First-principles data

Formula, Case, Method, Remark, Result
clean Cu(100) surface, "reaction Hf(NEtMe)4 → Hf(NEtMe)3* + NEtMe* (Hf(NEtMe)4 = tetrakis(ethylmethylamido)hafnium), 1.01 nm² cell, gas at 10 Pa", transition-state theory on rev-vdW-DF2//r²SCAN+rVV10, "this method missed its lab check on sticking probabilities; crowded by its periodic images; the product can fall back, so it assumes a further step that takes 1 s", "base-10 logarithm of the per-site net rate in s⁻¹ at 150 °C, assuming no competing reactions 3.2; base-10 logarithm of the per-site net rate in s⁻¹ at 250 °C, assuming no competing reactions -0.8; base-10 logarithm of the per-site net rate in s⁻¹ at 350 °C, assuming no competing reactions -3.5; base-10 logarithm of the per-site net rate in s⁻¹ at 450 °C, assuming no competing reactions -5.4"
surface reaction BHBr_ads → BBr_ads + H_ads on single-crystal Mo(110), -, optB88-vdW//rev-vdW-DF2, not checked against measurements, "reaction energy relative to isolated adsorbed species, without coadsorbate interactions -0.04 eV"
"bare, unpassivated amorphous InGaZnO4", "C atom (bonded to 2 H and 2 C) of intact adsorbed (3-dimethylaminopropyl)dimethylindium, coverage 0.86 per nm²", HSE06 ΔSCF on r²SCAN+rVV10 geometries, "not checked against measurements; one small patch, and a learned potential made the glass; partly dissociated, with a bond stretched by over 18%; at best metastable, as a reacted form is lower", core-level C 1s binding-energy shift (relative to C bonded to 2 H and 2 C in gaseous InMe2(dmp)) 0.48 eV
amorphous SiO2 surface bearing 4.1 OH groups per nm², "MoO2Cl2 adsorbed on a full inhibitor layer of aniline (bound by aniline + OH* → C6H6N* + H2O; 3.4 per nm²), 1.45 nm² cell", transition-state theory on rev-vdW-DF2//r²SCAN+rVV10, not checked against measurements; one patch of a glass that a learned potential made; the slab has a lower form; with estimated vibrations, decadic logarithm of the molecular desorption rate constant in s⁻¹ at 250 °C 13.0